Simulation summary

Q: What does optB88-vdW//rev-vdW-DF2 give for the reaction Al(N(CH3)2)2(iPr-amd)* → Al(N(CH3)2)2* + iPr-amd* on Al-terminated θ-CuAl2(001) (iPr-amd: N,N'-diisopropylacetamidinate) (remark: this method puts whole depositions too far uphill)?
A: The reaction energy for separately adsorbed reactants and products is -0.34 eV.

Q: What does r²SCAN give for interstitial-type H defect near the boundary of non-crystalline Al2O3 on non-crystalline SiO2 (3.6 Å from interface 2 in a-SiO2, bonded to 1 O for q = +1 and to 1 Si for q = -1, E_F at the VBM of a-Al2O3, relative to H2 molecules) (remark: one site in one model; not checked against measurements)?
A: The defect formation energy E_f for q = +1 is -1.74 eV and the defect formation energy E_f for q = -1 is 4.62 eV.